DFT results

substrate-free HfO2 film 6 cation layers thick, cut parallel to the (110) plane of the tetragonal P42/nmc crystal, orientation given for a 3.6 × 3.6 × 5.2 Å bulk cell, each surface carrying 1 adsorbed HF per 26 Å²
functional: r²SCAN+rVV10
remark: not checked against measurements; it may have no barrier to the lower form; only metastable
spacing between cation layers 1 and 2 (counted from the surface, mean of both faces): 2.590 Å
spacing between cation layers 2 and 3 (counted from the surface, mean of both faces): 2.517 Å
spacing between cation layers 3 and 4 (counted from the surface, mean of both faces): 2.532 Å

freestanding Hf0.5Zr0.5O2 membrane with (011) faces and 8 cation layers, derived from the monoclinic P21/c polymorph, layered Hf/Zr ordering, 1 adsorbed H2O per face, 38 Å² surface cell
functional: r²SCAN+rVV10
remark: not checked against measurements
spacing between cation layers 1 and 2 (counted from the surface, mean of both faces): 1.413 Å
spacing between cation layers 2 and 3 (counted from the surface, mean of both faces): 2.204 Å
spacing between cation layers 3 and 4 (counted from the surface, mean of both faces): 1.517 Å
spacing between cation layers 4 and 5 (counted from the surface, mean of both faces): 2.163 Å

freestanding ZrO2 membrane with (-101) faces and 8 cation layers, derived from the monoclinic P21/c polymorph, added O coverage of 1 per 35 Å² on each face, bound as peroxide
functional: r²SCAN+rVV10
remark: not checked against measurements
spacing between cation layers 1 and 2 (counted from the face with the higher vacuum level): 1.844 Å
spacing between cation layers 2 and 3 (counted from the face with the higher vacuum level): 2.038 Å
spacing between cation layers 3 and 4 (counted from the face with the higher vacuum level): 1.998 Å
spacing between cation layers 4 and 5 (counted from the face with the higher vacuum level): 1.969 Å
spacing between cation layers 5 and 6 (counted from the face with the higher vacuum level): 2.002 Å
spacing between cation layers 6 and 7 (counted from the face with the higher vacuum level): 1.973 Å